Computed values

crystal	functional	result
Ia-3 Gd2O3(110) on Pm-3m TlCl(110)	r2SCAN+rVV10	work of separation 1.11 J/m²; shortest nearest-neighbour distance across the interface 2.55 Å; interface dipole Δ -1.40 eV
P63/mmc Ti3Al(0001) on I4/mmm Ba2SnO4(001)	r2SCAN+rVV10	shortest nearest-neighbour distance across the interface 1.81 Å; interface dipole Δ 2.93 eV
Pnma MoO3(100) on Fm-3m NaCl(110)	r2SCAN+rVV10	work of separation 0.259 J/m²; shortest nearest-neighbour distance across the interface 2.66 Å; interface dipole Δ -0.00189 eV
Pnnm FeAs2(010) deposited on I4/m CsAgO(101), fit 3	r2SCAN+rVV10 with HSE06 band edges	VBO (film − the substrate) 0.00437 eV; CBO (film − the substrate) -1.41 eV